DFT results

DFT-r2SCAN gives the La–Hf complex (La_Zr–Hf_Zr) in m-ZrO₂ (remark: the host may rearrange around Hf_Zr–La_Zr(+1)) a transition level above valence band (+1/0) of -0.14 eV.

DFT-HSE06 predicts that F incorporated on the O sublattice in BeZn₃O₄ [Pmn2₁] (Wyck. 2a, frac. coords. 0 0.12 0.61) has a transition level above valence band (+1/0) of 3.43 eV and a transition level below conduction band (+1/0) of 0.06 eV.

r²SCAN with HSE06 band edges gives Be incorporated on the B sublattice in triclinic Mg₂B₂O₅ (site multiplicity 2, Wyckoff letter i, coordinates 0.16, 0.12, 0.83) (remark: further charges may be stable) a transition level above valence band (0/-1) of 2.24 eV and a transition level below conduction band (0/-1) of 4.94 eV.

DD-RSH-CAM gives a H interstitial in Hf₂Na₅F₁₃ [C2/m] a transition level above valence band (+1/-1) of 9.37 eV and a transition level below conduction band (+1/-1) of 4.18 eV.

DFT-HSE06 predicts that an oxygen–gallium divacancy (V_O–V_Ga) in monoclinic Ga₂O₃ (remark: v_Ga–v_O can rearrange into a lower defect) has a transition level above valence band (0/-1) of 1.84 eV and a transition level below conduction band (0/-1) of 2.35 eV.

DFT-HSE06 predicts that interstitial Zn in BaZnP2O7 [P-1] (remark: further charges may be stable) has a transition level above valence band (+2/0) of 3.97 eV and a transition level below conduction band (+2/0) of 2.54 eV.

r²SCAN with HSE06 band edges gives a H interstitial in Ba₃SiO₅ [I4/mcm] a transition level above valence band (+1/-1) of 3.47 eV and a transition level below conduction band (+1/-1) of 1.55 eV.

PBE0 gives B on Si's site next to interstitial Li in α-quartz SiO2 [P3221] a transition level above valence band (+1/0) of 1.08 eV.

DFT-HSE06 gives F incorporated on the Te sublattice in AlZnSbTe [R3m] a transition level above valence band (+1/-1) of 1.26 eV, a transition level below conduction band (+1/-1) of 0.79 eV, a transition level above valence band (-1/-3) of 2.03 eV and a transition level below conduction band (-1/-3) of 0.02 eV.

DFT-HSE06 gives P vacancy in Cu2P7 [C2/m] (site 8j at 0.02 0.25 0.58) (remark: further charges may be stable) a transition level above valence band (+1/0) of 0.49 eV, a transition level below conduction band (+1/0) of 0.80 eV, a transition level above valence band (0/-1) of 1.06 eV and a transition level below conduction band (0/-1) of 0.23 eV.

DFT-HSE06 predicts that N vacancy in Sr2TaN3 [C2/c] (site 8f at 0.17 0.34 0.37) (remark: further charges may be stable) has a transition level above valence band (+2/+1) of 0.94 eV, a transition level below conduction band (+2/+1) of 2.57 eV, a transition level above valence band (+1/0) of 2.66 eV, a transition level below conduction band (+1/0) of 0.85 eV, a transition level above valence band (0/-1) of 3.16 eV and a transition level below conduction band (0/-1) of 0.35 eV.

r²SCAN+rVV10 with HSE06 band edges gives Cr incorporated on the Si sublattice in orthorhombic SiS₂ a transition level above valence band (+1/0) of 0.41 eV, a transition level below conduction band (+1/0) of 3.43 eV, a transition level above valence band (0/-1) of 1.86 eV and a transition level below conduction band (0/-1) of 1.98 eV.

DD-RSH-CAM predicts that a Se-site vacancy in Sn₂InBi₃Se₈ [C2/m] (site multiplicity 4, Wyckoff letter i, coordinates 0.12, 0, 0.46) (remark: further charges may be stable) has a transition level above valence band (+2/+1) of 0.60 eV, a transition level below conduction band (+2/+1) of 0.00 eV, a transition level above valence band (+1/0) of 0.60 eV and a transition level below conduction band (+1/0) of 0.00 eV.

DFT-HSE06 gives Sr on Hf's site next to Ta on Hf's site in HfZrO4 [Pc] (an ordered alloy) (remark: the host may rearrange around Sr_Hf–Ta_Hf(+1)) a transition level above valence band (+1/-1) of 1.08 eV and a transition level below conduction band (+1/-1) of 4.50 eV.

r²SCAN with HSE06 band edges gives Sn on Mg's site in Mg6SnO8 [Fm-3m] (remark: further charges may be stable; The perfect crystal gains by a distortion that a defect or a carrier set off in another calculation, so it is probably unstable at 0 K, and these numbers are for the undistorted form) a transition level above valence band (+2/0) of 3.98 eV and a transition level below conduction band (+2/0) of 1.59 eV.

DFT-HSE06 gives Cl incorporated on the S sublattice in 2H-WS₂ [P6₃/mmc] a transition level above valence band (+1/0) of 1.09 eV and a transition level below conduction band (+1/0) of 0.57 eV.

r²SCAN with HSE06 band edges gives a H interstitial in MgNa₆S₄ [P6₃mc] (remark: further charges may be stable) a transition level above valence band (+1/-1) of 2.22 eV and a transition level below conduction band (+1/-1) of 1.34 eV.

r²SCAN with HSE06 band edges gives Mg incorporated on the In sublattice in CuPt-type In₀.₅Ga₀.₅P a transition level above valence band (0/-1) of 0.04 eV and a transition level below conduction band (0/-1) of 1.45 eV.

r²SCAN+rVV10 with HSE06 band edges predicts that Sn incorporated on the Sb sublattice in Ba₂GeSb₄S₁₀ [P4₂/mbc] (8h position, fractional coordinates 0.13, 0.41, 0) (remark: further charges may be stable) has a transition level above valence band (0/-1) of 0.38 eV and a transition level below conduction band (0/-1) of 1.48 eV.

r²SCAN with HSE06 band edges predicts that Sn incorporated on the Bi sublattice in Ir₂GaBiS₆ [P2₁/m] has a transition level above valence band (0/-1) of 0.14 eV and a transition level below conduction band (0/-1) of 1.51 eV.

PBE0 gives interstitial H next to interstitial O in β-Si3N4 [P63/m] (remark: the host may rearrange around H_i–O_i(-1)) a transition level above valence band (+1/-1) of 1.61 eV and a transition level above valence band (-1/-3) of 5.50 eV.

DFT-HSE06 predicts that N incorporated on the O sublattice in KCa₄B₃O₉ [Ama2] (8c site (0.03, 0.4, 0.29)) has a transition level above valence band (+1/0) of 0.65 eV, a transition level below conduction band (+1/0) of 5.83 eV, a transition level above valence band (0/-1) of 2.46 eV and a transition level below conduction band (0/-1) of 4.02 eV.

DFT-r2SCAN predicts that the F–Ba complex (Fᵢ–Ba_Hf) in monoclinic HfO₂ [P2₁/c] (remark: Ba_Hf–F_i can rearrange into a lower defect) has a transition level above valence band (0/-1) of 0.35 eV and a transition level above valence band (-1/-3) of 1.40 eV.

r²SCAN+rVV10 with HSE06 band edges predicts that antisite As on the Li sublattice in Li₂KAsSe₄ [I4̄2m] (remark: further charges may be stable) has a transition level above valence band (+2/+1) of 0.79 eV, a transition level below conduction band (+2/+1) of 1.01 eV, a transition level above valence band (+1/0) of 0.99 eV and a transition level below conduction band (+1/0) of 0.80 eV.

r²SCAN with HSE06 band edges gives a native Be interstitial in B3 BeTe a transition level above valence band (+2/+1) of 1.17 eV, a transition level below conduction band (+2/+1) of 1.52 eV, a transition level above valence band (+1/0) of 1.79 eV, a transition level below conduction band (+1/0) of 0.91 eV, a transition level above valence band (0/-2) of 1.95 eV and a transition level below conduction band (0/-2) of 0.75 eV.

DFT-HSE06 gives a Ba-site vacancy in Sr₂BaO₃ [P3̄m1] (remark: further charges may be stable) a transition level above valence band (0/-2) of 0.81 eV and a transition level below conduction band (0/-2) of 3.35 eV.

r²SCAN with HSE06 band edges gives Cr incorporated on the Zn sublattice in ZnBa₂O₃ [C2/c] a transition level above valence band (+1/0) of 3.11 eV, a transition level below conduction band (+1/0) of 1.30 eV, a transition level above valence band (0/-1) of 3.68 eV, a transition level below conduction band (0/-1) of 0.72 eV, a transition level above valence band (-1/-2) of 4.12 eV and a transition level below conduction band (-1/-2) of 0.29 eV.

DD-RSH-CAM gives a H interstitial in AuRbBr₄ [P2₁/c] (remark: further charges may be stable) a transition level above valence band (+1/0) of 1.96 eV, a transition level below conduction band (+1/0) of 1.46 eV, a transition level above valence band (0/-1) of 3.08 eV and a transition level below conduction band (0/-1) of 0.33 eV.

DFT-HSE06 gives Zn vacancy in Mg5ZnO6 [C2/m] a transition level above valence band (-1/-2) of 0.70 eV and a transition level below conduction band (-1/-2) of 4.80 eV.

DFT-HSE06 predicts that La on Hg's site in Ag2HgSnTe2S2 [C2] has a transition level above valence band (+1/0) of 0.65 eV and a transition level below conduction band (+1/0) of 0.00 eV.

DFT-HSE06 gives the Ti–C complex (Ti_In–C_O) in bixbyite In₂O₃ [Ia3̄] a transition level above valence band (+2/+1) of 2.41 eV and a transition level below conduction band (+2/+1) of 0.20 eV.

DD-RSH-CAM gives antisite Cd on the Sn sublattice in Sn₃CdCs₂Se₈ [P2₁2₁2₁] (Wyck. 4a, frac. coords. 0.23 0.43 0.98) (remark: further charges may be stable) a transition level above valence band (+2/0) of 0.98 eV, a transition level below conduction band (+2/0) of 1.63 eV, a transition level above valence band (0/-2) of 1.71 eV and a transition level below conduction band (0/-2) of 0.90 eV.